At the r2SCAN shifted to the HSE06 gap level, Na3AuIn3O8 (space group C2/m) shows a computed absorption onset relative to the band gap of 0.39 eV, a lowest photon energy with direct absorption coefficient α_dir ≥ 10 μm⁻¹ of 2.16 eV, a direct contribution to the absorption coefficient at 589 nm of 0.00 per μm and an ideal PCE at 0.5 μm absorber thickness (direct transitions only) of 10.7 %. At the r2SCAN+rVV10 shifted to the HSE06 gap level, RbPuTeBr2 (space group Cmcm) shows a computed absorption onset relative to the band gap of 0.00 eV, a lowest photon energy with direct absorption coefficient α_dir ≥ 10 μm⁻¹ of 1.24 eV, a direct contribution to the absorption coefficient at 589 nm of 4.7 per μm and an ideal PCE at 0.5 μm absorber thickness (direct transitions only) of 33.3 %. At the r2SCAN+U shifted to the HSE06 gap level, MnPd2F8 (space group C2/c) shows a computed absorption onset relative to the band gap of 0.14 eV, a lowest photon energy with direct absorption coefficient α_dir ≥ 10 μm⁻¹ of 2.34 eV, a direct contribution to the absorption coefficient at 589 nm of 0.00 per μm and an ideal PCE at 0.5 μm absorber thickness (direct transitions only) of 16.3 %. At the r2SCAN+U shifted to the HSE06 gap level, BiNi2SnO6 (space group R3) shows a computed absorption onset relative to the band gap of 0.39 eV, a lowest photon energy with direct absorption coefficient α_dir ≥ 10 μm⁻¹ of 1.22 eV, a direct contribution to the absorption coefficient at 589 nm of 11 per μm and an ideal PCE at 0.5 μm absorber thickness (direct transitions only) of 18.4 %. According to r2SCAN shifted to the HSE06 gap + spin-orbit coupling, Y3BiS6 (space group P21/m) has a computed absorption onset relative to the band gap of 0.06 eV, a lowest photon energy with direct absorption coefficient α_dir ≥ 10 μm⁻¹ of 2.54 eV, a direct contribution to the absorption coefficient at 589 nm of 0.00 per μm and an ideal PCE at 0.5 μm absorber thickness (direct transitions only) of 18.9 %. According to r2SCAN shifted to the HSE06 gap, CsNaRuF6 (space group P312) has a computed absorption onset relative to the band gap of 0.02 eV, a lowest photon energy with direct absorption coefficient α_dir ≥ 10 μm⁻¹ of 6.50 eV, a direct contribution to the absorption coefficient at 589 nm of 0.00 per μm and an ideal PCE at 0.5 μm absorber thickness (direct transitions only) of 1.9 %. According to r2SCAN shifted to the HSE06 gap, NdMnAsO (space group P4/nmm) (remark: 4f levels left out) has a computed absorption onset relative to the band gap of 0.15 eV, a lowest photon energy with direct absorption coefficient α_dir ≥ 10 μm⁻¹ of 2.52 eV, a direct contribution to the absorption coefficient at 589 nm of 6.4 per μm and an ideal PCE at 0.5 μm absorber thickness (direct transitions only) of 25.0 %. At the r2SCAN+rVV10 shifted to the HSE06 gap level, TaOIBrCl (space group C2/m) shows a computed absorption onset relative to the band gap of 0.20 eV, a lowest photon energy with direct absorption coefficient α_dir ≥ 10 μm⁻¹ of 2.87 eV, a direct contribution to the absorption coefficient at 589 nm of 0.00 per μm and an ideal PCE at 0.5 μm absorber thickness (direct transitions only) of 11.1 %. According to r2SCAN+rVV10 shifted to the HSE06 gap, Rb2Sn2BiSb (space group P3m1) has a computed absorption onset relative to the band gap of 0.09 eV, a lowest photon energy with direct absorption coefficient α_dir ≥ 10 μm⁻¹ of 1.67 eV, a direct contribution to the absorption coefficient at 589 nm of 31 per μm and an ideal PCE at 0.5 μm absorber thickness (direct transitions only) of 6.6 %. At the r2SCAN+rVV10 shifted to the HSE06 gap level, CaAgSeBr (space group R-3m) shows a computed absorption onset relative to the band gap of 0.03 eV, a lowest photon energy with direct absorption coefficient α_dir ≥ 10 μm⁻¹ of 3.95 eV, a direct contribution to the absorption coefficient at 589 nm of 0.00 per μm and an ideal PCE at 0.5 μm absorber thickness (direct transitions only) of 9.4 %. At the r2SCAN+U shifted to the HSE06 gap level, Co3OF5 (space group Pmn21) shows a computed absorption onset relative to the band gap of 0.01 eV, a lowest photon energy with direct absorption coefficient α_dir ≥ 10 μm⁻¹ of 2.94 eV, a direct contribution to the absorption coefficient at 589 nm of 0.00 per μm and an ideal PCE at 0.5 μm absorber thickness (direct transitions only) of 8.9 %. According to r2SCAN shifted to the HSE06 gap, Rb2Hg(HF2)F4 (space group C2/m) has a computed absorption onset relative to the band gap of 0.03 eV, a lowest photon energy with direct absorption coefficient α_dir ≥ 10 μm⁻¹ of 3.85 eV, a direct contribution to the absorption coefficient at 589 nm of 0.00 per μm and an ideal PCE at 0.5 μm absorber thickness (direct transitions only) of 3.0 %. According to r2SCAN+U shifted to the HSE06 gap, Li2MnV(P2O7)2 (space group P1) has a computed absorption onset relative to the band gap of 0.07 eV, a lowest photon energy with direct absorption coefficient α_dir ≥ 10 μm⁻¹ of 2.19 eV, a direct contribution to the absorption coefficient at 589 nm of 0.00 per μm and an ideal PCE at 0.5 μm absorber thickness (direct transitions only) of 9.3 %. At the r2SCAN+rVV10 shifted to the HSE06 gap level, La2Te2S (space group Cmc21) shows a computed absorption onset relative to the band gap of 0.33 eV, a lowest photon energy with direct absorption coefficient α_dir ≥ 10 μm⁻¹ of 2.73 eV, a direct contribution to the absorption coefficient at 589 nm of 0.73 per μm and an ideal PCE at 0.5 μm absorber thickness (direct transitions only) of 19.3 %. According to r2SCAN+U+rVV10 shifted to the HSE06 gap, MoSe2Cl12 (space group Fdd2) has a computed absorption onset relative to the band gap of 0.87 eV, a lowest photon energy with direct absorption coefficient α_dir ≥ 10 μm⁻¹ of 2.95 eV, a direct contribution to the absorption coefficient at 589 nm of 0.00 per μm and an ideal PCE at 0.5 μm absorber thickness (direct transitions only) of 13.0 %. At the r2SCAN shifted to the HSE06 gap level, EuMnSbF (space group P4/nmm) shows a computed absorption onset relative to the band gap of 0.11 eV, a lowest photon energy with direct absorption coefficient α_dir ≥ 10 μm⁻¹ of 1.59 eV, a direct contribution to the absorption coefficient at 589 nm of 21 per μm and an ideal PCE at 0.5 μm absorber thickness (direct transitions only) of 29.9 %.